Calculated properties

Calculations on the band of the antisymmetric Ga-N stretch of N bonded to three Ga and Hf (the 2nd highest in wavenumber of 3 such; 2 modes per cell) at the reacting site after the step Hf(NMe2)4 → Hf(NMe2)3* + NMe2* on bare GaN(10-10) surface with no adsorbates (1.0 nm² cell) with rev-vdW-DF2 (remark: the product may have lower forms) yield a mean bond length ⟨r⟩ of the stretching bonds of 1.991 Å.

With r2SCAN+rVV10, we obtain for the band of the Mo-O stretch of O bonded to Mo (one mode per cell) at the reacting site after the step MoF6 → MoF5* + F* on clean (-111) facet of m-HfO2 (1.3 nm² cell) (remark: other bonds also changed, which the equation doesn't show; the product may have lower forms) a mean bond length ⟨r⟩ of the stretching bonds of 1.653 Å and a bond-parallel Cartesian force constant k∥ between the two bonded atoms of 54.3 eV/Å².